Calculations on diffusion of the pair of substitutional B and a vacancy on Si sites along the (112)[1-10] symmetric tilt grain boundary in C11b MoSi2 with r²SCAN (remark: not checked against measurements) yield a segregation energy of the defect from the MoSi2 lattice interior (negative = trapped at the boundary) of -3.07 eV.
With RPBE, we obtain for diffusion of the Mo vacancy along the coincidence interface of tetragonal MoSi2(110) with Ti-terminated TiN(111) (matched at 4:9 surface cells, rotated by 0.1°, TiN strained by 0.9% and 0.6%) (remark: the same calculation in r2SCAN missed its lab check; an idealized interface) a segregation energy of the defect from the MoSi2 lattice interior (negative = trapped at the boundary) of -1.77 eV.